When a hydrogen–hydrogen defect pair (H$_\text{i}$–H$_\text{i}$) in rutile TiO$_{2}$ (charge +1, spin 1/2, about C1 symmetry, nucleus: O with 3 Ti at 1.85 to 2.04 Å, 2.04 Å from the atom with the most spin) is calculated with HSE06 hybrid DFT (remark: this charge is never the stable one; the sign means little, as η is near 1), the nuclear quadrupole coupling constant of ¹⁷O is -1.33 MHz and the asymmetry parameter η is 0.97. When an O atom (bonded to 2 Ga and 1 Zn; 3.07 Å from the defect) at an O vacancy holding one H (charge +1; as H on metal; the missing O was bonded to 3 Ga; nearest metals Ga at 2.0 Å, Ga at 2.4 Å, Ga at 2.5 Å, Ga at 3.1 Å and Zn at 3.5 Å) in amorphous Ga-Zn oxide (Ga:Zn = 5:1) is calculated with r2SCAN meta-GGA (remark: such values missed their lab check; a learned potential made the glass), the ¹⁷O quadrupolar coupling constant C_Q is 5.61 MHz and the electric field gradient asymmetry parameter is 0.22. We ran LAK on r2SCAN geometries on an O atom (bonded to 2 In, 1 Ga and 1 Zn; to 3 In and 1 Zn without the defect; 3.33 Å from the defect) at interstitial H (charge -1; as a hydroxyl; nearest metals Zn at 2.4 Å, Ga at 2.5 Å, In at 2.6 Å, In at 2.7 Å and In at 2.8 Å) in amorphous 5:1:3 indium-gallium-zinc oxide (remark: such values missed their lab check; a learned potential made the glass; metals trap two of the electrons, and in HSE06 such forms are almost never as stable as charge +1) and found that its ¹⁷O quadrupolar coupling constant C_Q is -2.25 MHz. We ran PBE0-D3(BJ) on the gas-phase reaction In(OtBu)3 → In(OH)(OtBu)2 + Me2C=CH2 (remark: not checked against measurements) and found that its Δ‡H at 298 K (one step) is 237.7 kJ/mol and its ΔS‡ (298 K, 1 bar), one step is 28 J/(mol K). We ran CCSD(T)//ωB97X-D3(BJ) on the gas-phase dissociative electron attachment e⁻ + TiCl(NH2)2 → Ti(NH2)2 + Cl⁻ (remark: not checked against measurements) and found that its thermochemical threshold E$_{th}$(0 K) is 1.63 eV. We ran ωB97M-V/C-PCM//B3LYP-D4 with no outer waters on the aqueous-phase ligand substitution [AgCl(H$_{2}$O)$_{2}$] + Cl⁻ → [AgCl$_{2}$]⁻ + 2 H$_{2}$O (remark: the same calculation in ωB97M-V/SMD missed its lab check) and found that its decadic logarithm of the complexation constant at 25 °C is 8.2. We ran r2SCAN-D4//ωB97X-D3(BJ) on the gas-phase dissociative electron attachment e⁻ + Sn(OMe) → Sn + OCH3⁻ (remark: not checked against measurements; an atom's spin-orbit lowering may be too small) and found that its thermochemical threshold E$_{th}$(0 K) is 1.66 eV. We ran HSE06 ΔSCF on r2SCAN geometries on an O atom (of a hydroxyl; neighbours Zn at 1.97 Å (which has 5 O), In at 2.25 Å (6 O); H at 0.983 Å; 0.98 Å from the defect) at interstitial H (charge +1; as a hydroxyl; nearest metals Ga at 2.3 Å, Zn at 2.5 Å, In at 2.5 Å, Ga at 2.6 Å and Zn at 2.9 Å) in amorphous 2:1:2 indium-gallium-zinc oxide (remark: a learned potential made the glass; without the cell's charged background, about 0.2 eV higher per unit of positive charge) and found that its O 1s core-level shift (CLS) from the mean O binding energy in the pristine film is 1.24 eV. When Lu-doped wurtzite Ga$_{0.75}$Sc$_{0.25}$N with Lu on 2.08% of cation sites (fully relaxed Ga$_{35}$Sc$_{12}$LuN$_{48}$ supercell, one special quasi-random structure) is calculated with r2SCAN meta-GGA (remark: the same calculation in r2SCAN+rVV10 missed its lab check), the high-frequency relative permittivity ε$_{∞}$ perpendicular to c is 5.69 and the ε$_{∞}$ parallel to c is 5.84. When the reaction N-MoCl4* + NH3 → N-MoCl3(NH2)* + HCl (co-reactant's ligand exchange; following N-H* + MoCl5 → N-MoCl4* + HCl; the grafted Mo is bonded to one N of the surface; one surface proton has also moved) on β-Si$_{3}$N$_{4}$(0001) terminated with 6.0 NH$_{2}$ and 6.0 NH groups per nm² (1.50 nm² surface cell) is calculated with rev-vdW-DF2//r2SCAN+rVV10 (remark: r2SCAN+rVV10 missed its lab check on barriers; other bonds change too), the reverse barrier from the adsorbed products is 0.49 eV and the overall energy barrier including desorption (largest rise from any state to a later one) is 1.45 eV. We ran HSE06-D3(BJ)//r2SCAN+rVV10 on the reaction O-H* + WF6 → O-WF5* + HF on methyl-terminated amorphous SiO$_{2}$ with residual OH (2.8 Si-CH$_{3}$ and 1.4 OH per nm²), a model of SiOCH (1.45 nm² supercell) (remark: not checked against measurements; one patch of a glass that a learned potential made; the slab may have a lower form) and found that its reaction energy to the adsorbed products, relative to the separated reactants is -0.42 eV, its overall energy change of reaction from isolated reactants to isolated products is -0.37 eV and its energy required to desorb the gaseous product is 0.06 eV. We ran r2SCAN+rVV10 on a free-standing (010) film of 6 cation layers cut from monoclinic (P21/c) ZrO2 (with 2 HF taken up on each face per 27 Å² cell) (remark: not checked against measurements; sensitive to the arrangement of H; the k-mesh can miss a band edge) and found that its ionization energy averaged over both surfaces is 7.69 eV, its E$_{vac}$ − E$_{CBM}$ averaged over both faces is 3.38 eV and its calculated band gap (counting any surface states) is 4.31 eV. We ran ωB97M-V//ωB97X-D3(BJ) on gaseous MoCl3(NCMe) (name: (acetonitrile)trichloromolybdenum) and found that its energy change of the cation on relaxation from the neutral geometry is -0.93 eV and its energy change of the anion on relaxation from the neutral geometry is -0.96 eV. When the dissociation of adsorbed CH$_{3}$CCH$_{3}$ into adsorbed CH$_{3}$CCH$_{2}$ and H on Si/Ti-terminated C54 TiSi$_{2}$(131) (a < b < c setting) is calculated with RPBE//rev-vdW-DF2 (remark: not checked against measurements), the reaction energy with each species adsorbed separately is 0.22 eV. We ran ωB97M-V//ωB97X-D3(BJ) on the SO + O⁺ + 2e⁻ channel in the electron ionization of gas-phase SO$_{2}$ (remark: not checked against measurements) and found that its thermochemical threshold E$_{th}$(0 K) is 19.31 eV. We ran r2SCAN with HSE06 band edges on an interstitial arsenic atom (As$_\text{i}$) in ZnInGaO$_{4}$ (R3m, rhombohedral) (remark: a lower state may be missing; the guest may have taken a host atom's site) and found that its q$_{max}$ (stable charge states) is 5 e.